Calculated properties

Compound  System  Functional  Remark  Result
H-terminated Si(100)-(2×1) (one H per dimer atom)  etch step (*Si)2(*SiH)SiF + HF(g) → (*Si)(*SiH)SiF2 + *SiH (HF breaking the Si-Si back bond; biaxially strained by +2%), 1.23 nm² surface cell  HSE06-D3(BJ)//r2SCAN+rVV10 with a ωB97M-V cluster correction  not checked against measurements  E_ads of the reactant (negative if bound) -0.35 eV; reaction energy from separated reactants to product -0.96 eV
Cl-terminated Si₀.₅Ge₀.₅(100)-(2×1) surface with one Cl per dimer atom  etch step Cl2(g) → Cl (held as an anion, near the surface but with no covalent bond to it) + Cl (on the site's own Ge and its neighbour Si), with the surface's Ge-Si (the named bond) parted (the first reaction of Cl2 near the Ge-Si dimer bond of (*Si)2(*SiCl)GeCl), site with one Si atom initially bonded to one Cl (2.04 Å) and three Ge (2.38, 2.39, 2.46 Å), 1.22 nm² surface cell  RPBE//r2SCAN+rVV10  not checked against measurements; one random arrangement of the alloy  reactant adsorption energy before reaction (negative means binding) 0.12 eV; reaction energy from the separated reactants to the product 0.72 eV